Computed values

With PBEsol, we obtain for Ba2MgCl6 (space group P-62m) an elastic stiffness constant C13 of 29.69 GPa, an elastic stiffness constant C33 of 67.42 GPa, an elastic stiffness constant C44 of 7.12 GPa, a Poisson's ratio ν_H in the Hill approximation of 0.372, an isotropic aggregate V_P of 3.885 km/s and a S-wave velocity of the polycrystalline material of 1.756 km/s.